Crystal & Space group & Method & Theoretical energy gap [eV] \\
\hline
RhLiTlKF$_{6}$ & #216 & vdW-DF-C09 & 1.76 \\